amorphous In-Ga oxide (In:Ga = 1:5), O atom (bonded to 3 Ga; to 4 Ga without the defect; 2.21 Å from the defect) at an O vacancy holding one H (charge +1; as H on metal; the missing O was bonded to 3 Ga; nearest metals Ga at 1.9 Å, Ga at 2.2 Å, Ga at 2.5 Å, Ga at 3.4 Å and Ga at 3.4 Å); r2SCAN meta-GGA (remark: such values missed their lab check; a learned potential made the glass; includes a lasting rearrangement of the glass); ¹⁷O NMR quadrupolar coupling parameter C_Q 5.35 MHz; electric field gradient asymmetry parameter 0.37
amorphous In-Ga-Zn oxide (In:Ga:Zn = 2:1:3), O atom (bonded to 1 In and 3 Zn; 3.07 Å from the defect) at an O vacancy holding two H (charge +2; as one H on metal and a hydroxyl; the missing O was bonded to 3 In and 1 Zn; nearest metals In at 2.0 Å, Zn at 2.3 Å, In at 2.4 Å, In at 2.8 Å and Zn at 2.8 Å); r2SCAN meta-GGA (remark: such values missed their lab check; a learned potential made the glass); ¹⁷O NMR quadrupolar coupling parameter C_Q 2.15 MHz; electric field gradient asymmetry parameter 0.88
amorphous Ga-Zn oxide (Ga:Zn = 5:1), O atom (bonded to 2 Ga and 1 Zn; 2.60 Å from the defect) at interstitial H (charge +1; as a hydroxyl; nearest metals Ga at 2.4 Å, Ga at 2.5 Å, Ga at 2.9 Å, Ga at 3.1 Å and Zn at 3.3 Å); HSE06 on r²SCAN geometries (remark: such values missed their lab check; a learned potential made the glass); ¹⁷O NMR quadrupolar coupling parameter C_Q 5.00 MHz
non-crystalline In-Zn oxide of metal composition In:Zn = 1:2, O atom (bonded to 4 Zn; 3.43 Å from the defect) at an O vacancy (charge +2; the missing O was bonded to 1 In and 3 Zn; nearest metals Zn at 1.9 Å, Zn at 2.3 Å, In at 2.3 Å, Zn at 2.6 Å and Zn at 2.9 Å); LAK on r²SCAN geometries (remark: such values missed their lab check; a learned potential made the glass); ¹⁷O NMR quadrupolar coupling parameter C_Q -2.33 MHz
non-crystalline Ga-Zn oxide of metal composition Ga:Zn = 1:1, O atom (bonded to 3 Ga and 1 Zn; 3.33 Å from the defect) at an O vacancy holding one H (charge -1; as H on metal; the missing O was bonded to 1 Ga and 3 Zn; nearest metals Zn at 1.7 Å, Ga at 1.7 Å, Zn at 1.8 Å, Zn at 2.1 Å and Zn at 3.7 Å); r2SCAN meta-GGA (remark: such values missed their lab check; a learned potential made the glass; it may ionize in a larger cell; metals trap two of the electrons); ¹⁷O NMR quadrupolar coupling parameter C_Q -3.01 MHz; electric field gradient asymmetry parameter 0.40
amorphous phase of In-Ga-Zn-O with 3:2:1 cation stoichiometry, O atom (bonded to 1 In and 2 Ga; to 2 In and 2 Ga without the defect; 2.40 Å from the defect) at an O vacancy (charge +2; the missing O was bonded to 3 In and 1 Ga; nearest metals In at 2.3 Å, In at 2.4 Å, Ga at 2.4 Å, In at 2.5 Å and Ga at 3.7 Å); LAK on r²SCAN geometries (remark: such values missed their lab check; a learned potential made the glass); ¹⁷O NMR quadrupolar coupling parameter C_Q 3.62 MHz
amorphous In-Ga oxide (In:Ga = 1:2), O atom (bonded to 1 In and 2 Ga; 3.22 Å from the defect) at interstitial H (charge -1; as a hydroxyl; nearest metals Ga at 2.5 Å, Ga at 2.6 Å, In at 2.7 Å, In at 3.2 Å and Ga at 3.2 Å); HSE06 on r²SCAN geometries (remark: such values missed their lab check; a learned potential made the glass; metals trap two of the electrons, and in HSE06 such forms are almost never as stable as charge +1); ¹⁷O NMR quadrupolar coupling parameter C_Q 5.10 MHz
amorphous Ga-Zn oxide (Ga:Zn = 2:1), O atom (bonded to 3 Ga; 3.51 Å from the defect) at interstitial H (charge +1; as a hydroxyl; nearest metals Ga at 2.4 Å, Zn at 2.5 Å, Zn at 2.6 Å, Ga at 2.8 Å and Ga at 3.1 Å); r2SCAN meta-GGA (remark: such values missed their lab check; a learned potential made the glass); ¹⁷O NMR quadrupolar coupling parameter C_Q 5.47 MHz; electric field gradient asymmetry parameter 0.42
InGaZnO4 (amorphous), O atom (bonded to 1 In, 2 Ga and 1 Zn; 2.81 Å from the defect) at an O vacancy holding one H (charge -1; as H on metal; the missing O was bonded to 1 In, 1 Ga and 1 Zn; nearest metals Ga at 1.7 Å, Zn at 1.7 Å, In at 2.4 Å, Ga at 2.6 Å and In at 2.9 Å); LAK on r²SCAN geometries (remark: such values missed their lab check; a learned potential made the glass; it may ionize in a larger cell; metals trap two of the electrons, and in HSE06 such forms are almost never as stable as charge +1; the sign means little, as η is near 1); ¹⁷O NMR quadrupolar coupling parameter C_Q 3.11 MHz
amorphous In-Ga-Zn oxide (In:Ga:Zn = 2:3:1), O atom (bonded to 2 In and 1 Ga; 2.93 Å from the defect) at an O vacancy (charge +2; the missing O was bonded to 1 In and 2 Ga; nearest metals Ga at 1.9 Å, Ga at 2.3 Å, In at 2.5 Å, In at 3.0 Å and Ga at 3.2 Å); LAK on r²SCAN geometries (remark: such values missed their lab check; a learned potential made the glass); ¹⁷O NMR quadrupolar coupling parameter C_Q 5.79 MHz
amorphous phase of In-Ga-Zn-O with 2:1:1 cation stoichiometry, O atom (bonded to 3 In and 1 Zn; 3.48 Å from the defect) at an O vacancy with one H 2.1 Å away (charge -1; as H on metal; the missing O was bonded to 2 In and 1 Ga; the metals nearest to the vacant site are Ga at 1.5 Å, In at 1.7 Å, In at 2.3 Å, Ga at 3.8 Å and In at 3.9 Å); LAK on r²SCAN geometries (remark: such values missed their lab check; a learned potential made the glass; metals trap two of the electrons, and in HSE06 such forms are almost never as stable as charge +1); ¹⁷O NMR quadrupolar coupling parameter C_Q -1.91 MHz
non-crystalline In-Ga oxide of metal composition In:Ga = 2:1, O atom (bonded to 3 In; 3.38 Å from the defect) at interstitial H (charge -1; as a hydroxyl; nearest metals Ga at 2.3 Å, In at 2.4 Å, In at 2.5 Å, In at 2.7 Å and In at 2.8 Å); HSE06 on r²SCAN geometries (remark: such values missed their lab check; a learned potential made the glass; it may ionize in a larger cell; metals trap two of the electrons, and in HSE06 such forms are almost never as stable as charge +1); ¹⁷O NMR quadrupolar coupling parameter C_Q -3.92 MHz